Computed values

surface decomposition of CH₃N* to CH₃* + N* on the Si termination of tetragonal-phase MoSi₂(112)
functional: harmonic transition-state theory on r²SCAN+rVV10//rev-vdW-DF2
remark: the same calculation in rev-vdW-DF2 missed its lab check on barriers
200 °C forward rate constant, log10(k/s⁻¹): -7.8
300 °C forward rate constant, log10(k/s⁻¹): -3.9
400 °C forward rate constant, log10(k/s⁻¹): -1.2

gaseous Rh(iPr-amd)(CO), name: carbonyl(N,N'-diisopropylacetamidinato)rhodium
functional: binary-encounter-Bethe (BEB) theory on Hartree-Fock orbitals with an ωB97M-V threshold
remark: not checked against measurements; Hartree-Fock's electronic state may differ from DFT's
electron-impact total ionization cross section (TICS) at 8 eV: 0.206 Å²
electron-impact total ionization cross section (TICS) at 10 eV: 0.796 Å²
electron-impact total ionization cross section (TICS) at 12 eV: 1.77 Å²
electron-impact total ionization cross section (TICS) at 15 eV: 4.33 Å²
electron-impact total ionization cross section (TICS) at 20 eV: 10.8 Å²
electron-impact total ionization cross section (TICS) at 30 eV: 21.0 Å²

clean C54-TiSi₂(001), surface Si atom (bonded to 3 Si and 3 Ti, and to O and Ru of the adsorbate; 0.3 Å below the adsorbate-free surface's top heavy atom) beside reacted RuO4 (split into O3Ru (on Si and Ti) and O (on Si and Ti)), adsorption density 0.64 nm⁻²
functional: r²SCAN on r²SCAN+rVV10 geometries
remark: the thin slab distorts; the surface is metastable, as it has a lower form; other products may be lower
ground-state Bader charge of Si: 0.52 e
Bader charge on Si in the core-hole state, including the charge of the hole: -0.42 e

gaseous TeMe(SMe), name: (methanethiolato)(methyl)tellurium
functional: ωB97X-D3(BJ)
Te–C distance (center to ligand): 2.130 angstrom
d(Te–S): 2.347 angstrom
C-Te-S bond angle: 97 deg

reaction ZrF₄(CO)(g) + e⁻ → ZrF₄(g) + CO⁺(g) + 2e⁻
functional: r²SCAN-D4//ωB97X-D3(BJ)
remark: not checked against measurements
thermochemical reaction threshold ΔE(0 K): 14.12 eV

single gas-phase pair of neutral Al and Rh atoms, state: lowest found, energy reference: free atoms
functional: scalar-relativistic LDA
remark: not checked against measurements
interatomic potential at 1.8 Å: -3.298 eV
interatomic potential at 2 Å: -4.460 eV

amorphous Ga-Zn oxide (Ga:Zn = 1:1), Ga atom (bonded to 4 O; 1.76 Å from the defect) at an O vacancy (charge +2; the missing O was bonded to 2 Ga and 2 Zn; nearest metals Ga at 1.8 Å, Ga at 2.4 Å, Zn at 2.5 Å, Zn at 2.8 Å and Zn at 2.8 Å)
functional: r2SCAN
remark: not checked against measurements; a learned potential made the glass; includes a lasting rearrangement of the glass; without the cell's charged background, about 0.2 eV higher per unit of positive charge; with the core hole its sign may differ
ΔE_B(Ga 1s, initial state) with respect to the pristine-film Ga average: 0.27 eV
initial-state gallium 1s core-electron binding energy minus that of the same atom without the defect: 0.47 eV

amorphous HfO₂ with 6.7×10¹⁴ OH/cm², reaction O-H* + Hf(MeCp)2Me(OMe) → O-Hf(MeCp)2Me* + MeOH (Hf(MeCp)2Me(OMe) = methoxo(methyl)bis(methylcyclopentadienyl)hafnium), lateral cell area: 1.19 nm²
functional: ωB97M-V//r²SCAN+rVV10
remark: not checked against measurements; one patch of a glass that a learned potential made
reaction energy from the separated reactants to the adsorbed products: -0.84 eV
ΔE, separated reactants → separated products: -0.14 eV
net reaction energy with reactants and products at infinite separation and the surface annealed: -0.82 eV
desorption energy E_des of the gas-phase product: 0.70 eV

YCl₂ + HCl abstraction channel of the gas-phase H + YCl₃ reaction
functional: ωB97X-D3(BJ)
entropy change of the reaction at 298 K and 1 bar: 41.4 J/(mol K)
ZPE correction to ΔH_rxn: 14.8 kJ mol⁻¹

reactant complex of the gas-phase ligand exchange SiH3N(CH3)2 + Al(CH3)3 → SiH3CH3 + Al(N(CH3)2)(CH3)2, spin-zero state
functional: ωB97M-V//ωB97X-D3(BJ)
remark: not checked against measurements
relative enthalpy ΔH at 298 K (isolated reactants taken as zero): -95.3 kJ mol⁻¹

gas-phase dissociative electron attachment e⁻ + ScH(vinyl)2 → ScH(vinyl) + C2H3⁻
functional: ωB97M-V//ωB97X-D3(BJ)
remark: not checked against measurements
thermochemical reaction threshold ΔE(0 K): 2.87 eV

a shorted capacitor of polar (Pca21) Hf0.5Zr0.5O2 (001) between Mo(110) electrodes, 8 cation planes thick, ordered alloy, bcc Mo strained to fit the film, abrupt single-domain model, polarization counted from cubic fluorite, with 1/2 O added for each outermost cation at its top interface, polarized toward the top interface
functional: r²SCAN+rVV10
remark: not checked against measurements
out-of-plane E-field in the film (negative if depolarizing): -0.5 MV/cm

Mo at the (213̄1) twin GB in Ru (hcp), Ru-site substitution, solute areal density 1.07 nm⁻²
functional: LAK + Landauer transport
remark: the same calculation in r2SCAN missed its lab check on pure metals' clean boundaries; may not be converged
change in specific resistance relative to the clean grain boundary: 0.020 fΩ m²
area-specific resistance: 0.798 fΩ m²
average electron reflection coefficient: 54.8 %
Landauer conductance per unit cross-sectional area: 0.6867 ×10¹⁵ S/m²

gaseous AlH(iBu), name: hydrido(isobutyl)aluminium
functional: PBE0-D3(BJ)//ωB97X-D3(BJ)
adiabatic IP: 6.17 eV

gas-phase reaction Ge(dmamp)2 + H2O → Ge(OH)(dmamp) + Hdmamp, dmamp: 1-dimethylamino-2-methyl-2-propoxo
functional: r²SCAN-D4//PBE0-D3(BJ)
remark: not checked against measurements
reaction enthalpy change, ΔH_rxn (298 K): 17.4 kJ mol⁻¹

aqueous oxidation of the Si-Si bond of Si(OH)-Si across the dimer of a nine-atom cage cut from Si(100) and capped with H (a cluster model of silicon) by HO2⁻, 1 M etchant, +3 explicit H2O, multi-step oxidation
functional: ωB97M-V/C-PCM//B3LYP-D4
remark: this method missed its lab check; the change with temperature is unreliable
decadic logarithm of the Eyring–Polanyi rate per bond in s⁻¹ at 80 °C with etchant at 1 mol dm⁻³: 7.6

gaseous MoI, name: molybdenum monoiodide
functional: r²SCAN-D4//ωB97X-D3(BJ)
remark: not checked against measurements; includes a large, rough spin-orbit shift
vertical ionization energy: 8.08 eV
adiabatic IP: 7.83 eV

tetragonal (P42/nmc) ZrO2 with Si on 3.12% of the cation sites and uncompensated vacancies on 1.56% of the O sites, stress-free, one quasi-random Zr31SiO63 cell
functional: HSE06
remark: not checked against measurements
shortest lattice parameter of the pseudocubic cell: 5.065 angstrom
intermediate axis length of the pseudocubic unit cell: 5.065 angstrom
longest pseudocubic lattice parameter: 5.181 angstrom

a-InGaZnO (In:Ga:Zn = 4:2:3), O atom (bonded to 3 In; 2.61 Å from the defect) at an O vacancy holding two H (charge +2; as one H on metal and a hydroxyl; the missing O was bonded to 2 In and 2 Ga; nearest metals Ga at 1.8 Å, Ga at 2.2 Å, In at 2.4 Å, In at 2.5 Å and Zn at 3.5 Å)
functional: HSE06 on r²SCAN geometries
remark: such values missed their lab check; a learned potential made the glass
¹⁷O quadrupole coupling constant (C_Q): 5.68 MHz

SiHMe3 adsorbed on bare amorphous InGaZnO4, coverage 0.86 per nm², reacted: split into SiC3H9 (on O) and H (on O), 1 Si-H bond opened
functional: RPBE-D3//r²SCAN+rVV10
remark: not checked against measurements; electrons probably enter the slab's conduction band, so it's sensitive to the cell and method; one small patch, and a learned potential made the glass; other products may be lower
E_ads for reactive adsorption from the gas phase (negative if exothermic): -1.85 eV

zinc-blende GaAs in No. 216, substitutional Mo impurity at the Ga site, charge state +1, 2 unpaired electrons, free-carrier scattering neglected, defect concentration 1 × 10²⁰ cm⁻³
functional: HSE06 (partly with r²SCAN force constants) + T-matrix and Boltzmann transport
remark: the same calculation in r2SCAN missed its lab check on dopants that give free carriers; the defect's scattering is probably a little low; leaves out scattering by the defect's spin or reorientation; from a small supercell, whose images affect the defect strongly
loss of lattice thermal conductivity (LTC) at 300 K: 28 %
defect-induced thermal resistivity at 300 K: 8.3 m K/kW

polar orthorhombic ZrO₂ (space group 29) with cation-site Sc at 6.25% and compensating O vacancies on 1.56% of the O sublattice, stress-free, single Zr₃₀Sc₂O₆₃ special quasirandom structure, collective polarization reversal through the nonpolar tetragonal intermediate
functional: HSE06 on r²SCAN+rVV10 geometries
remark: not checked against measurements
energy barrier to polarisation reversal, ΔE_b: 30.2 meV per formula unit

OH on clean NiAl(110), adsorbed without dissociation, 1.08/nm²
functional: r²SCAN+rVV10
remark: this method missed its lab check; a lower site may have been missed
E_slab+ads − E_slab − E_ads,free: -3.73 eV

Si-C cleavage by HF₂⁻(aq) in SiF₃-CH₂SiH₃ (cluster model for SiC or SiCO), 3 additional explicit water molecules, 1 M etchant, associative mechanism
functional: PBE0-D3(BJ)/SMD//B3LYP-D4
remark: this method missed its lab check
free energy of the product complex with respect to the isolated reactants at 25 °C: -77.1 kJ mol⁻¹

bare Rh(111) surface, surface Rh atom (bonded to 2 H and 9 Rh; 0.2 Å above the adsorbate-free surface's top heavy atom) beside intact adsorbed H2, adsorption density 1.01 nm⁻²
functional: PBEsol ΔSCF on r²SCAN+rVV10 geometries
remark: partly dissociated, with a bond stretched by over 18%; at best metastable, as a reacted form is lower
Rh 3d5/2 BE (vs. E_F, one-point calibration to experiment): 307.32 eV
Rh 3d5/2 CLS relative to the substrate component: 0.10 eV

TaN in P-6m2, WC-type structure, in compression along [10-10], other stresses relaxed
functional: r2SCAN
strain perpendicular to both the compression axis and [1̄21̄0] at 12% axial shortening: 1.4 %
strain perpendicular to both the compression axis and [1̄21̄0] at 14% axial shortening: 1.5 %
strain perpendicular to both the compression axis and [1̄21̄0] at 16% axial shortening: 1.4 %
strain perpendicular to both the compression axis and [1̄21̄0] at 16.6% axial shortening: 1.3 %
strain perpendicular to both the compression axis and [1̄21̄0] at 18% axial shortening: 0.6 %
strain perpendicular to both the compression axis and [1̄21̄0] at 20% axial shortening: -4.7 %

β-Nb₂N
functional: rev-vdW-DF2
remark: not checked against measurements
free energy of formation at 200 °C from solid niobium and N₂ gas at 1 bar, with harmonic phonons: -0.859 eV/atom
free energy of formation at 300 °C from solid niobium and N₂ gas at 1 bar, with harmonic phonons: -0.823 eV/atom
free energy of formation at 400 °C from solid niobium and N₂ gas at 1 bar, with harmonic phonons: -0.787 eV/atom

aniline adsorbed on Co(0001), with a full layer of H in fcc hollows, adsorbed without dissociation, 1.19/nm²
functional: vdW-DF2
remark: not checked against measurements
E_slab+ads − E_slab − E_ads,free: -0.56 eV

HfZrO4 in Pc, Pt on Hf's site, net spin 1 μB at charge -1 and 0 μB at charge -2, in a metastable form at charge -2
functional: HISS
remark: the host also self-traps holes; such values missed their lab check
vertical emission energy for radiative capture of a hole by the defect in charge state -2: 2.23 eV
vertical optical ionization energy, hole to the valence band, initial charge state -1: 5.30 eV

vacuum-separated Hf₀.₅Zr₀.₅O₂ (001) slab containing 6 cation planes and constructed from the non-centrosymmetric orthorhombic structure (space group Pca2_1), polar axis c, Hf and Zr in alternate planes, 1×2 cell, with 2 × (OH⁻ added on the positive face and H⁺ added on the negative face), doped with 1 Si for Hf per 53 Å² cell, dopants in the outermost cation layer at the polarization's negative face
functional: r²SCAN+rVV10
remark: not checked against measurements; includes a lasting rearrangement of the host
ΔE_sol (reactant α-cristobalite, product m-HfO₂): -0.679 eV per Si

amorphous In-Ga-O with In:Ga = 3:1, O atom (of a hydroxyl; neighbours In at 2.08 Å (which has 6 O), In at 2.17 Å (6 O), In at 2.18 Å (6 O); H at 1.058 Å; 1.06 Å from the defect) at interstitial H (charge -1; as a hydroxyl; nearest metals Ga at 2.5 Å, Ga at 2.5 Å, In at 2.5 Å, In at 2.6 Å and In at 2.7 Å)
functional: LAK ΔSCF on r²SCAN geometries
remark: a learned potential made the glass; metals trap two of the electrons, and in HSE06 such forms are almost never as stable as charge +1; without the cell's charged background, about 0.2 eV higher per unit of positive charge
O 1s BE shift vs. mean O BE of the defect-free film: 0.82 eV

AlMe2Cl adsorbed on α-cristobalite SiO2(101) with 2.4 OSiMe3 and 2.4 OH per nm², adsorbed without dissociation, 0.61/nm²
functional: ωB97M-V//r²SCAN+rVV10
remark: not checked against measurements; distant slab atoms move, so it may depend on the cell's size; one of several forms of this termination; counts from the monomer, though the vapour can be largely dimers
E_slab+ads − E_slab − E_ads,free: -1.30 eV